Calculated properties

RhCo (space group P-6m2)
functional: PBEsol
B0: 243 GPa

Ta2WRu (space group P4/mmm)
functional: PBEsol
B0: 270 GPa

Au2Cu3Al5 (space group C2/m)
functional: SevenNet-0 (machine-learned potential)
B0: 119 GPa

Al4TeSSe2 (space group P3m1)
functional: LDA
B0: 31 GPa

CoNiCu (space group P3m1)
functional: PET-OMat-S (machine-learned potential)
B0: 177 GPa

LaCo3Ni2 (space group Cmmm)
functional: MACE-MPA-0 (machine-learned potential)
B0: 126 GPa

TaNbC (space group Cm)
functional: PET-OMAD-S (machine-learned potential)
B0: 246 GPa

SnSi3GeC5 (space group C2221)
functional: GFN1-xTB (tight binding)
B0: 190 GPa

Ge13Si (space group R3m)
functional: PBEsol
B0: 69 GPa

Li2ScBiS4 (space group C2/m)
functional: PBEsol
B0: 51 GPa

AlIn3Ga2P2Sb4 (space group C2)
functional: PET-MAD-S 1.6 (machine-learned potential)
B0: 52 GPa

CdHg2ZnS4 (space group Cm)
functional: Stillinger-Weber (force field)
B0: 67 GPa